Simulation summary

crystal; symmetry; method; permittivity at 633 nm (ε1); permittivity at 633 nm (ε2)
AuIn; P63/mmc; DFT (r2SCAN); -23; 21